First-principles data

Compound; Symmetry; Functional; Absorption of a small sphere in water (400 to 700 nm) [μm²/μm³]; Absorption of a small sphere in water (700 to 1350 nm) [μm²/μm³]
Sc4AsTeSe2; P2/m; r²SCAN; 16; 16
Cs3Sn4Cl12; Im-3m; r2SCAN+rVV10; 4.3; 2.6
CaAg7Zn5; Imm2; r²SCAN; 17; 2.3
Y3ZrIr8; R3m; r²SCAN; 9.4; 3.2
Ca3Cu2Si3; Cmcm; r²SCAN; 21; 7.5
Mg2PdCu2; R-3m; r²SCAN; 31; 2.5
Y2Pt4In3Ge; P-4m2; r²SCAN; 20; 4.9
HoRh2B2C; I4/mmm; r²SCAN; 16; 6.5
La2Mg3Sn4; Cmce; r²SCAN; 15; 5.1
HfAu2Zn3; P6/mmm; r²SCAN; 16; 5.1
Sc2Zr2BiAs; I4mm; r²SCAN; 17; 6.6
Ra2EuWO6; Fm-3m; r²SCAN; 0.04; 9.1
SrPt2InGe; P4/nmm; r²SCAN; 28; 6.2
Pd8ZnSi2; C2/m; r²SCAN; 19; 6.1
La4AgGeN; Cmcm; r²SCAN; 19; 5.6
magnesium (Mg); P63/mmc; r²SCAN; 3.9; 0.80